First-principles data

We ran DFT (r2SCAN) on AgHfSc₂N (space group P4/mmm) and found that its density of states at the Fermi level with spin-orbit coupling is 0.63 per eV per atom.

We ran r²SCAN+rVV10 on Bi₆In₂Ba₅ (space group Pbam) and found that its density of states at the Fermi level with spin-orbit coupling is 0.07 per eV per atom.

We ran DFT (r2SCAN) on AlPt₈La₃ (space group R3m) and found that its density of states at the Fermi level with spin-orbit coupling is 0.54 per eV per atom and its cohesive energy Ec including the spin-orbit interaction is 5.69 eV/atom.

We ran DFT (r2SCAN) on In₄Ti₅Hf (space group P4/mmm) and found that its density of states at the Fermi level with spin-orbit coupling is 0.50 per eV per atom.

We ran DFT (r2SCAN) on Sn₃AlZr₅ (space group P6₃/mcm) and found that its density of states at the Fermi level with spin-orbit coupling is 0.64 per eV per atom.

When ZnCuHf (space group Immm) is calculated with DFT (r2SCAN), the density of states at the Fermi level with spin-orbit coupling is 0.71 per eV per atom and the cohesive energy Ec including the spin-orbit interaction is 3.98 eV/atom.

When YCa₂Te₃ (space group Immm) is calculated with r²SCAN+rVV10, the density of states at the Fermi level with spin-orbit coupling is 0.35 per eV per atom.

We ran DFT (r2SCAN) on SnPd₆La₂B (space group R3̄m) and found that its density of states at the Fermi level with spin-orbit coupling is 0.68 per eV per atom.

When Ga₂Pt₃Mg₃ (space group P6₃/mcm) is calculated with DFT (r2SCAN), the density of states at the Fermi level with spin-orbit coupling is 0.31 per eV per atom.

When Sn₂Rh₄Mg (space group R3̄m) is calculated with DFT (r2SCAN), the density of states at the Fermi level with spin-orbit coupling is 0.37 per eV per atom.

When Bi₂Au₄Ba (space group I4/mmm) is calculated with r²SCAN+rVV10, the density of states at the Fermi level with spin-orbit coupling is 0.35 per eV per atom.

We ran DFT (r2SCAN) on MgNbPtCu (space group F-43m) and found that its density of states at the Fermi level with spin-orbit coupling is 0.23 per eV per atom and its cohesive energy Ec including the spin-orbit interaction is 4.66 eV/atom.

When Y2IrSb (space group Amm2) is calculated with DFT (r2SCAN), the density of states at the Fermi level with spin-orbit coupling is 0.38 per eV per atom.

When SbAs₃ (space group Pmmn) is calculated with DFT (r2SCAN), the density of states at the Fermi level with spin-orbit coupling is 0.07 per eV per atom.

We ran DFT (r2SCAN) on InPtNi₂ (space group P4/mmm) and found that its density of states at the Fermi level with spin-orbit coupling is 0.59 per eV per atom.

We ran DFT (r2SCAN) on PtFe₃ (space group Pm3̄n) and found that its density of states at the Fermi level with spin-orbit coupling is 0.48 per eV per atom and its cohesive energy Ec including the spin-orbit interaction is 4.95 eV/atom.

We ran DFT (r2SCAN) on Er3Pt4 (space group R-3) and found that its density of states at the Fermi level with spin-orbit coupling is 0.35 per eV per atom.

We ran DFT (r2SCAN) on Zr3Ru2IrGa3 (space group P-62m) and found that its density of states at the Fermi level with spin-orbit coupling is 0.59 per eV per atom.

We ran DFT (r2SCAN) on Rh₁₂Hf₃Sc (space group P4/mmm) and found that its density of states at the Fermi level with spin-orbit coupling is 0.87 per eV per atom and its cohesive energy Ec including the spin-orbit interaction is 6.06 eV/atom.

We ran r²SCAN+rVV10 on SnAsN (space group P2₁/c) and found that its density of states at the Fermi level with spin-orbit coupling is 0.17 per eV per atom.

When U₂Tl₃NaTe₆ (space group C2/m) is calculated with r²SCAN+rVV10, the density of states at the Fermi level with spin-orbit coupling is 0.18 per eV per atom.

When Hf2NiGeSi (space group C2/m) is calculated with DFT (r2SCAN), the density of states at the Fermi level with spin-orbit coupling is 0.55 per eV per atom.

We ran DFT (r2SCAN) on TaFe₂Si (space group Cmcm) and found that its density of states at the Fermi level with spin-orbit coupling is 0.63 per eV per atom and its cohesive energy Ec including the spin-orbit interaction is 5.66 eV/atom.

We ran DFT (r2SCAN) on SnAu₂Tb₂ (space group P4/mbm) and found that its density of states at the Fermi level with spin-orbit coupling is 0.38 per eV per atom.

We ran DFT (r2SCAN) on Sr2Au5Al3 (space group Ibam) and found that its density of states at the Fermi level with spin-orbit coupling is 0.39 per eV per atom.

We ran DFT (r2SCAN) on Sn₄Ag₃PtBa₂ (space group P4̄m2) and found that its density of states at the Fermi level with spin-orbit coupling is 0.49 per eV per atom.

When InTiHf₂N (space group P4/mmm) is calculated with DFT (r2SCAN), the density of states at the Fermi level with spin-orbit coupling is 0.32 per eV per atom.

We ran DFT (r2SCAN) on Zn₈Au₂Ir (space group Immm) and found that its density of states at the Fermi level with spin-orbit coupling is 0.26 per eV per atom.

When In₂PtY (space group Cmcm) is calculated with DFT (r2SCAN), the density of states at the Fermi level with spin-orbit coupling is 0.38 per eV per atom.

When Zn₃AuNi (space group P2₁/m) is calculated with DFT (r2SCAN), the density of states at the Fermi level with spin-orbit coupling is 0.29 per eV per atom.

When Pt₃Ni (space group Pmm2) is calculated with DFT (r2SCAN), the density of states at the Fermi level with spin-orbit coupling is 1.06 per eV per atom and the cohesive energy Ec including the spin-orbit interaction is 5.00 eV/atom.

When MnCr₄Ta₅ (space group P4/mmm) is calculated with DFT (r2SCAN), the density of states at the Fermi level with spin-orbit coupling is 0.64 per eV per atom and the cohesive energy Ec including the spin-orbit interaction is 5.45 eV/atom.